Calculated properties

* Y₃Ni₄In₇ (C2/m): r²SCAN interband ε2 at 3 eV 13, interband ε2 at 5 eV 8.8